Computed values

Q: What does HSE06 on r2SCAN geometries give for a Ga atom (neighbours O at 1.85, 1.86, 1.93, 2.01 and 2.18 Å; nearest metal Zn at 2.77 Å; 3.26 Å from the defect) at interstitial H (charge 0; as H on metal; nearest metals Zn at 1.8 Å, Zn at 1.8 Å, Zn at 2.8 Å, Ga at 3.1 Å and Ga at 3.1 Å) in a-InGaZnO<sub>4</sub> (low density, 5.53 g/cc) (remark: a learned potential made the glass; the structure isn't a minimum in HSE06; this method's Ga and In couplings were 30 to 70% too small in two measured radicals; the isotropic part lacks core polarization; this form is never the stable one in HSE06)?
A: The isotropic ⁶⁹Ga hyperfine coupling is -33.7 MHz, the principal ⁶⁹Ga hyperfine value (smallest in size) is -32.0 MHz, the principal ⁶⁹Ga hyperfine value (middle in size) is -34.0 MHz and the principal ⁶⁹Ga hyperfine value (largest in size) is -34.9 MHz.

Task: estimate the HSE06 on r2SCAN geometries result for a Ga atom (neighbours O at 1.87, 1.89, 1.91, 1.95 and 1.96 Å; nearest metal Ga at 2.89 Å; 2.53 Å from the defect) at interstitial H (charge 0; as unbonded H; nearest metals Ga at 2.4 Å, Ga at 2.4 Å, Ga at 2.5 Å, Ga at 2.7 Å and Ga at 3.0 Å) in amorphous Ga2O3 (remark: a learned potential made the glass; this method's Ga and In couplings were 30 to 70% too small in two measured radicals; the isotropic part lacks core polarization; this form is never the stable one in HSE06).
Answer: isotropic ⁶⁹Ga hyperfine coupling -33.9 MHz, principal ⁶⁹Ga hyperfine value (smallest in size) -33.1 MHz, principal ⁶⁹Ga hyperfine value (middle in size) -33.9 MHz and principal ⁶⁹Ga hyperfine value (largest in size) -34.8 MHz

Q: What does LAK on r2SCAN geometries give for a Ga atom (neighbours O at 1.83, 1.84 and 1.85 Å; H at 1.86 Å; nearest metal Ga at 2.92 Å; 1.81 Å from the defect) at an O vacancy holding one H (charge 0; as H on metal; the missing O was bonded to 3 Ga; nearest metals Ga at 1.8 Å, Ga at 1.9 Å, Ga at 2.3 Å, Ga at 2.9 Å and Ga at 3.3 Å) in amorphous Ga-Zn oxide (Ga:Zn = 5:1) (remark: not checked against measurements; a learned potential made the glass; the isotropic part lacks core polarization; this form is never the stable one in HSE06)?
A: The isotropic ⁶⁹Ga hyperfine coupling is 567 MHz, the principal ⁶⁹Ga hyperfine value (smallest in size) is 523 MHz, the principal ⁶⁹Ga hyperfine value (middle in size) is 527 MHz and the principal ⁶⁹Ga hyperfine value (largest in size) is 652 MHz.